Calculated properties

At the AM05 level, Hf2TiSiO8 (I-4m2) (+2.4% uniaxial strain along [110], other dimensions held) shows an energy relative to the unstrained cell of 4.910 meV/atom and a uniaxial stress, positive in tension of 6.491 GPa.
At the SevenNet-l3i5 (machine-learned potential) level, CuAu-I ordered InGaAs2 (P-4m2) (-0.75% biaxial strain in the (001) plane) shows an energy relative to the unstrained cell of 0.746 meV/atom and a mean in-plane stress, positive in tension of -0.602 GPa.
According to PET-OMAD-S+D3(BJ) (machine-learned potential), BaCa2F6 (P-3m1) (+1.6% biaxial strain in the (0001) plane) has an energy relative to the unstrained cell of 2.607 meV/atom and a mean in-plane stress, positive in tension of 1.732 GPa.
According to SCAN, GaPb3 (P63/mmc) (+1% biaxial strain in the (0001) plane) (remark: doubtful) has an energy relative to the unstrained cell of 1.562 meV/atom.
According to DFT (PBEsol), stannite Cu2CdSnSe4 (I-42m) (-2.4% biaxial strain in the (001) plane) has an energy relative to the unstrained cell of 5.634 meV/atom and a mean in-plane stress, positive in tension of -1.598 GPa.
At the DFT (PBEsol) level, IrSb3 (Im-3) (+1.6% uniaxial strain along [111], other dimensions held) shows an energy relative to the unstrained cell of 3.589 meV/atom and a uniaxial stress, positive in tension of 2.873 GPa.
According to PET-OMAD-S (machine-learned potential), Cu2AlGaS4 (I-4) (-2% biaxial strain in the (001) plane) has an energy relative to the unstrained cell of 4.159 meV/atom and a mean in-plane stress, positive in tension of -1.858 GPa.
At the PET-OMat-S (machine-learned potential) level, MnCuZnAl (P4mm) (+1.12% shear strain between [100] and [001]) shows an energy relative to the unstrained cell of 0.477 meV/atom and a shear stress of 1.039 GPa.
At the DFT (LDA) level, ordered MgS0.5Se0.5 (P-4m2) (+1.6% uniaxial strain along [001]) shows an energy relative to the unstrained cell of 0.506 meV/atom and a uniaxial stress, positive in tension of 0.432 GPa.
At the DFT (PBE) level, rutile TiO2 (+2.25% biaxial strain in the (001) plane, other dimensions held) shows an energy relative to the unstrained cell of 12.43 meV/atom and a mean in-plane stress, positive in tension of 8.208 GPa.
At the DFT (PBE) level, Ag2TaSbO6 (R-3) (+5.4% shear strain between [1-100] and [0001]) shows an energy relative to the unstrained cell of 9.523 meV/atom and a shear stress of 4.586 GPa.
According to rigid-ion Morse (force field), BaSrTi2O6 (P4/mmm) (-3% biaxial strain in the (110) plane, other dimensions held) has an energy relative to the unstrained cell of 30.83 meV/atom and a mean in-plane stress, positive in tension of -14.24 GPa.
At the DFT (LDA) level, CaMgAsI (Pmm2) (+1.5% biaxial strain in the (001) plane) shows an energy relative to the unstrained cell of 1.395 meV/atom and a mean in-plane stress, positive in tension of 0.412 GPa.
According to DFT (PBEsol), ordered Ge1.5Si1.5N4 (P-6) (-3% biaxial strain in the (0001) plane) has an energy relative to the unstrained cell of 30.19 meV/atom and a mean in-plane stress, positive in tension of -14.22 GPa.
At the PBEsol+D3 level, ordered AlTe0.5Se0.5 (P-6m2) (+1.5% shear strain between [11-20] and [0001]) (remark: doubtful: it includes the strain energy of another functional's geometry) shows an energy relative to the unstrained cell of 0.195 meV/atom.
According to DFT (LDA), Na2O (Pnma) (+1% uniaxial strain along [100]) (remark: doubtful: it includes the strain energy of another functional's geometry) has an energy relative to the unstrained cell of 2.614 meV/atom.